crystal  case  theory  remark  E_upright/heaped − E_flat [eV]
Sb_6 cluster on H-terminated 4H-SiC(0001) (one H per top-layer Si atom)  unreacted with the surface  HSE06+D3(BJ)//r2SCAN+rVV10  the same calculation in r2SCAN+rVV10 missed its lab check; the flat form isn't level  -1.98
supported Nb_6 cluster on bare TaC(100)  unreacted with the surface  GGA-PBEsol  the same calculation in r2SCAN+rVV10 missed its lab check  1.19
supported Re_5 cluster on bare AlN(10-10)  unreacted with the surface  GGA-PBEsol  the same calculation in r2SCAN+rVV10 missed its lab check; a larger cell may hold a lower, longer shape  0.12
a 4-atom Co cluster on bare monoclinic WO3(001)  unreacted with the surface  rev-vdW-DF2  the same calculation in r2SCAN+rVV10 missed its lab check; an atom lies within the surface; the heaped form may be barely stable, or a saddle  0.87
cluster of 4 magnesium atoms on an octahedrally coordinated (1T) PtSe2 monolayer  unreacted with the surface  rev-vdW-DF2  the same calculation in r2SCAN+rVV10 missed its lab check; rests on an intact structure that is metastable against reacting with the surface; the flat form isn't level  0.01
supported Mn_5 cluster on bare RuO2(110)  unreacted with the surface  r2SCAN+rVV10  this method missed its lab check; rests on an intact structure that is metastable against reacting with the surface; the slab's magnetism may be an artefact  1.34
Nb_4 adsorbed on pristine β-Si3N4(0001)  unreacted with the surface  HSE06+D3(BJ)//r2SCAN+rVV10  the same calculation in r2SCAN+rVV10 missed its lab check; an atom lies within the surface; the surface is metastable, as it has a lower form  -0.62
Bi_4/ML-MoTe2 (ML = monolayer)  unreacted with the surface  HSE06+D3(BJ)//r2SCAN+rVV10  the same calculation in r2SCAN+rVV10 missed its lab check  -1.32
Fe_6 cluster adsorbed on Ta(110)  unreacted with the surface  r2SCAN+rVV10  this method missed its lab check  0.74
a 4-atom Sb cluster on monolayer 1T-HfS2  unreacted with the surface  rev-vdW-DF2  the same calculation in r2SCAN+rVV10 missed its lab check; the flat form isn't level  -1.54
Zn_3/ML-MoS2 (ML = monolayer)  unreacted with the surface  rev-vdW-DF2  the same calculation in r2SCAN+rVV10 missed its lab check; the heaped form may be barely stable, or a saddle  0.33
5-atom Bi cluster on Ru(0001) covered by a full monolayer of H in fcc hollow sites  unreacted with the surface  GGA-PBEsol  the same calculation in r2SCAN+rVV10 missed its lab check; a larger cell may hold a lower, longer shape  0.82